{"compound": "PtCu₃Al₈", "space_group": "C222", "method": "RPBE", "remark": "doubtful: it includes the strain energy of another functional's geometry", "energy of formation [eV per atom]": -0.2}